Computed values

Formula & Space group & Functional & Result \\
\hline
Sr2Pd3CuAl4 & P-4m2 & r²SCAN & nearest-neighbour Cu–Al distance 2.50 Å; nearest-neighbour Pd–Al distance 2.50 Å; nearest-neighbour Sr–Pd distance 3.31 Å \\
PaK3Se4 & Cmmm & r²SCAN+rVV10 & nearest-neighbour Pa–Se distance 2.69 Å; nearest-neighbour K–Se distance 3.19 Å \\
IrBaAs2 & Cmcm & r²SCAN & nearest-neighbour Ir–As distance 2.45 Å; nearest-neighbour Ba–As distance 3.39 Å \\
BiMgO2F & P4mm & r²SCAN & nearest-neighbour Mg–F distance 1.90 Å; nearest-neighbour Mg–O distance 2.02 Å; nearest-neighbour Bi–O distance 2.23 Å \\
Rb2Ag2PdCl6 & C2/m & r²SCAN+rVV10 & nearest-neighbour Pd–Cl distance 2.31 Å; nearest-neighbour Ag–Cl distance 2.43 Å; nearest-neighbour Rb–Cl distance 3.19 Å \\
SnCrTe3 & P2_1/m & r²SCAN+rVV10 & nearest-neighbour Cr–Te distance 2.74 Å; nearest-neighbour Sn–Te distance 2.88 Å \\
K3Bi2MnSe6 & C2/m & r²SCAN+rVV10 & nearest-neighbour Mn–Se distance 2.57 Å; nearest-neighbour Bi–Se distance 2.92 Å; nearest-neighbour K–Se distance 3.20 Å \\
TlCs2TeSe & P2_1/m & r²SCAN+rVV10 & nearest-neighbour Tl–Se distance 2.69 Å; nearest-neighbour Tl–Te distance 3.10 Å; nearest-neighbour Cs–Se distance 3.50 Å \\
Hf3GeAs2 & Immm & r²SCAN & nearest-neighbour Hf–Ge distance 2.68 Å; nearest-neighbour Hf–As distance 2.70 Å \\
Ga3Sc3Si & Imm2 & r²SCAN & nearest-neighbour Ga–Si distance 2.33 Å; shortest Ga–Ga distance 2.43 Å; nearest-neighbour Sc–Si distance 2.82 Å; nearest-neighbour Sc–Ga distance 2.83 Å \\
Rh2MnTe4 & Fd-3m & r²SCAN+rVV10 & nearest-neighbour Rh–Te distance 2.66 Å; nearest-neighbour Mn–Te distance 2.69 Å \\
Sn3GaBa4 & Pmm2 & r²SCAN & nearest-neighbour Ga–Sn distance 2.89 Å; shortest Sn–Sn distance 2.96 Å; nearest-neighbour Ba–Ga distance 3.62 Å; nearest-neighbour Ba–Sn distance 3.62 Å \\
Cs2OsCl6 & I4/mmm & r²SCAN+rVV10 & nearest-neighbour Os–Cl distance 2.34 Å; nearest-neighbour Cs–Cl distance 3.56 Å \\
La23Mg4Ni7 & P63mc & r²SCAN & nearest-neighbour La–Ni distance 2.81 Å; shortest Mg–Mg distance 3.15 Å; shortest La–La distance 3.48 Å \\
AgNaCl2 & R-3m & r²SCAN & nearest-neighbour Ag–Cl distance 2.78 Å; nearest-neighbour Na–Cl distance 2.80 Å \\
V2Ca3Si4O14 & C2/c & r²SCAN+U & nearest-neighbour Si–O distance 1.59 Å; nearest-neighbour V–O distance 1.89 Å; nearest-neighbour Ca–O distance 2.21 Å \\
Pt7ZnBi2P2 & I4/mmm & r²SCAN & nearest-neighbour Pt–P distance 2.29 Å; nearest-neighbour Pt–Zn distance 2.78 Å; nearest-neighbour Pt–Bi distance 2.82 Å \\
Ba2PtPuO6 & C2/m & r²SCAN+U & nearest-neighbour Pu–O distance 1.95 Å; nearest-neighbour Pt–O distance 1.97 Å; nearest-neighbour Ba–O distance 2.67 Å \\
Al2Au2AgY & P-3m1 & r²SCAN & nearest-neighbour Au–Al distance 2.57 Å; nearest-neighbour Ag–Al distance 2.81 Å; nearest-neighbour Y–Au distance 3.12 Å \\
Zn6ZrY & P-6m2 & r²SCAN & shortest Zn–Zn distance 2.69 Å; nearest-neighbour Zr–Zn distance 2.85 Å; nearest-neighbour Y–Zn distance 2.90 Å \\
C2H6O2 & P212121 & r²SCAN+rVV10 & nearest-neighbour H–O distance 0.99 Å; nearest-neighbour C–H distance 1.09 Å \\
PtNi3Si4 & Pm & r²SCAN & nearest-neighbour Ni–Si distance 2.24 Å; nearest-neighbour Pt–Si distance 2.37 Å \\
BaAu11In & C2/m & r²SCAN & shortest Au–Au distance 2.78 Å; nearest-neighbour Au–In distance 2.78 Å; nearest-neighbour Ba–Au distance 3.41 Å \\
K2Bi2O5 & P1 & r²SCAN & nearest-neighbour Bi–O distance 1.99 Å; nearest-neighbour K–O distance 2.58 Å \\
Sn6Au3Pd & P3m1 & r²SCAN & nearest-neighbour Pd–Sn distance 2.72 Å; nearest-neighbour Au–Sn distance 2.79 Å \\
GdKFr2At6 & Fm-3m & r²SCAN+rVV10 & nearest-neighbour Gd–At distance 3.10 Å; nearest-neighbour K–At distance 3.34 Å; nearest-neighbour Fr–At distance 4.56 Å \\
NiPtZnIn & F-43m & r²SCAN & nearest-neighbour Ni–In distance 2.68 Å; nearest-neighbour Ni–Zn distance 2.68 Å; nearest-neighbour Pt–Zn distance 2.68 Å \\
Al3CuSc3 & Imm2 & r²SCAN & nearest-neighbour Cu–Al distance 2.43 Å; shortest Al–Al distance 2.61 Å; nearest-neighbour Sc–Cu distance 2.82 Å; nearest-neighbour Sc–Al distance 2.91 Å \\
LaK2AtO6 & Fm-3m & r²SCAN & nearest-neighbour At–O distance 1.99 Å; nearest-neighbour La–O distance 2.35 Å; nearest-neighbour K–O distance 3.08 Å \\
CuMg4Y & Pmma & r²SCAN & nearest-neighbour Mg–Cu distance 2.63 Å; nearest-neighbour Y–Cu distance 2.96 Å \\
Al2IrRhNi2Ti2 & P-4m2 & r²SCAN & nearest-neighbour Ni–Al distance 2.59 Å; nearest-neighbour Rh–Al distance 2.59 Å; nearest-neighbour Ti–Ni distance 2.59 Å; nearest-neighbour Ti–Ir distance 2.60 Å \\
FeHf3Sc3As2 & P-62m & r²SCAN & nearest-neighbour Hf–Fe distance 2.59 Å; nearest-neighbour Hf–As distance 2.85 Å; nearest-neighbour Sc–As distance 2.92 Å \\